Calculated properties

We ran scalar-relativistic r2SCAN on a free pair of neutral hydrogen and bromine atoms (lowest potential curve found, separated-atom asymptote set to zero) (remark: not checked against measurements) and found that its interaction energy (0.25 Å apart) is 447.9 eV, its interaction energy (0.3 Å apart) is 295.3 eV, its interaction energy (0.35 Å apart) is 205.7 eV, its interaction energy (0.4 Å apart) is 149.1 eV, its interaction energy (0.45 Å apart) is 111.0 eV and its interaction energy (0.5 Å apart) is 83.62 eV.
We ran scalar-relativistic ωB97M-V on a free pair of neutral niobium and molybdenum atoms (lowest potential curve found, separated-atom asymptote set to zero) (remark: not checked against measurements) and found that its interaction energy (0.7 Å apart) is 840.8 eV, its interaction energy (0.8 Å apart) is 508.7 eV, its interaction energy (0.9 Å apart) is 302.8 eV, its interaction energy (1 Å apart) is 178.9 eV, its interaction energy (1.1 Å apart) is 105.4 eV and its interaction energy (1.2 Å apart) is 61.20 eV.
When a free pair of neutral zirconium and rhenium atoms (lowest potential curve found, separated-atom asymptote set to zero) is calculated with scalar-relativistic Hartree-Fock (remark: not checked against measurements), the interaction energy (0.35 Å apart) is 10101.7 eV, the interaction energy (0.4 Å apart) is 6940.4 eV, the interaction energy (0.45 Å apart) is 4871.6 eV, the interaction energy (0.5 Å apart) is 3437.1 eV, the interaction energy (0.6 Å apart) is 1816.7 eV and the interaction energy (0.7 Å apart) is 1040.7 eV.
When a free pair of neutral tellurium and lanthanum atoms (lowest potential curve found, separated-atom asymptote set to zero) is calculated with scalar-relativistic PBE0 (remark: not checked against measurements), the interaction energy (0.8 Å apart) is 784.5 eV, the interaction energy (0.9 Å apart) is 502.2 eV, the interaction energy (1 Å apart) is 327.8 eV, the interaction energy (1.1 Å apart) is 221.2 eV, the interaction energy (1.2 Å apart) is 153.2 eV and the interaction energy (1.3 Å apart) is 107.5 eV.